First-principles data

[B1WC] Hg2S3Se3Zn4 (space group P1): calculated maximum gap around the Fermi energy = 1.331 eV, calculated energy of the lowest unoccupied state relative to the highest occupied state = 1.331 eV
[GGA-PBEsol] PdRh2Ru (space group R-3m) (remark: without LO-TO splitting): highest phonon wavenumber at q = 0 (without LO–TO splitting) = 251 1/cm
[LDA] Sn2GeTe4 (space group C2/m): incompressibility = 40 GPa
[HISS] InAl4N2P3 (space group R3m), As substituting for P (site 2 of 3), 8.33% As: calculated maximum gap around the Fermi energy = 0.908 eV, calculated energy of the lowest unoccupied state relative to the highest occupied state = 0.908 eV
[optB88-vdW] D024 Pt3Ti, point defect Mg_Ti (site 2 of 2), substituted fraction x = 1/12: DOS within ~0.4 eV of E_F = 0.512 states/eV per atom
[GGA-PBEsol] MgSn2(110) slab (space group C2/m), 6.1 Å thick: avg. NN distance r_NN = 2.930 Å, slab thickness between the outermost nuclei = 4.586 Å, shortest interatomic distance = 2.902 Å
[BEEF-vdW] AlCo2Mo (space group Fm-3m), neutral point defect Co_Mo, periodic cell with 32 atoms: DOS within ~0.4 eV of E_F = 0.749 states/eV per atom, spin polarization near E_F = 22.26 %, M_tot per cell = 22.78 Bohr magnetons, largest atomic spin magnetic moment = 1.661 Bohr magnetons
[TASK] LiLuS2 (space group R-3m), point defect As_S, substituted fraction x = 1/14: M_tot per cell = 1 Bohr magnetons, largest atomic spin magnetic moment = 0.358 Bohr magnetons
[HISS] Ag9GaIn2 (space group P4/mmm): DOS within ~0.4 eV of E_F = 0.274 states/eV per atom
[r²SCAN] Al4Ca3Sn2 (space group P31m), neutral point defect Ca_Sn, periodic cell with 54 atoms: DOS within ~0.4 eV of E_F = 0.337 states/eV per atom
[r²SCAN] NaLiNb2Se4 (space group P-3m1), (10-10) surface, 9.1 Å film: work function = 4.32 eV
[HSE06] triclinic La2O9W2, point defect Mo_La (site 1 of 2), substituted fraction x = 1/4: calculated maximum gap around the Fermi energy = 2.375 eV, calculated energy of the lowest unoccupied state relative to the highest occupied state = 2.375 eV, M_tot per cell = 3 Bohr magnetons, largest atomic spin magnetic moment = 1.777 Bohr magnetons
[r²SCAN] NbW2(10-10) slab (space group P-3m1), 7.8 Å thick: avg. NN distance r_NN = 2.603 Å, slab thickness between the outermost nuclei = 6.151 Å, shortest interatomic distance = 2.555 Å
[HSEsol+SOC] Ga4AlP3Sb2 (space group Cm), (010) surface, 6.1 Å film: E_vac − E_CBM = 4.77 eV
[r²SCAN] LuSn2, film, in (001) orientation,, about 8 Å thick, with scandium in place of the outermost lutetium: DOS within ~0.2 eV of E_F = 0.479 states/eV per atom
[r²SCAN] ordered RbSbS0.5Se1.5 (space group P1), point defect Bi_Se (site 2 of 3), substituted fraction x = 1/12: calculated maximum gap around the Fermi energy = 0.822 eV, calculated energy of the lowest unoccupied state relative to the highest occupied state = 0.591 eV
[HSE06] L21 AlNbRu2, point defect Ag_Al, 12.5% Ag-doped: DOS within ~0.4 eV of E_F = 0.274 states/eV per atom
[GGA-PBEsol] Sb3Ti5 (space group I4/mcm) (remark: without LO-TO splitting): highest phonon wavenumber at q = 0 (without LO–TO splitting) = 303 1/cm
[SG4] Re2Si16Ta9 (space group P1), two solute atoms far from each other: DOS within ~0.4 eV of E_F = 0.392 states/eV per atom
[r²SCAN] CaTe3Y2(11-20) slab (space group P-3m1), 6.5 Å thick: DOS within ~0.2 eV of E_F = 0.420 states/eV per atom
[HSE06] VW(111) slab (space group Fd-3m), 14.1 Å thick: calculated band gap = 0.00 eV
[r²SCAN] SrZn3(100) slab (space group C2/m), 6.1 Å thick: avg. NN distance r_NN = 2.708 Å, slab thickness between the outermost nuclei = 4.557 Å, shortest interatomic distance = 2.528 Å
[HSE06] Cs2F6Pb (space group P-3m1): calculated band gap = 5.95 eV
[LDA] AlPo2Tl(101) slab (space group I4/mcm), 8.1 Å thick: VBM depth below vacuum = 4.73 eV
[GGA-PBEsol] Co4FePt(10-10) slab (space group P6/mmm), 13.8 Å thick: avg. NN distance r_NN = 2.338 Å, slab thickness between the outermost nuclei = 12.45 Å, shortest interatomic distance = 2.203 Å
[LDA] Sb3Sr4 (space group I-43d), neutral point defect Sb_Sr, in the strontium-rich limit, using a cell of 28 atoms: E_form = 4.85 eV
[HSE06] Ba4CuMg2Rh (space group P-6m2): DOS within ~0.4 eV of E_F = 0.698 states/eV per atom
[LDA] BaPt2Sb2 (space group C2/m), (110) surface, 4.8 Å film: DOS within ~0.2 eV of E_F = 0.533 states/eV per atom
[LDA] Nb2S(100) slab (space group P4/nmm), 6.7 Å thick: work function = 4.00 eV
[WC] Ni5Ti3(110) slab (space group P4/mmm), 8.7 Å thick (remark: doubtful: it includes the strain energy of another functional's geometry): surface energy γ = 2.27 J/m^2
[HSE06] I2PdTe, point defect S_I (2-fold site) in a sheet, 12.5% S-doped: calculated maximum gap around the Fermi energy = 0.564 eV, calculated energy of the lowest unoccupied state relative to the highest occupied state = 0.000 eV
[r²SCAN] CoAgCu4 (space group P4mm): DOS within ~0.2 eV of E_F = 0.420 states/eV per atom, spin polarization near E_F = -33.36 %, largest atomic spin magnetic moment = 1.936 Bohr magnetons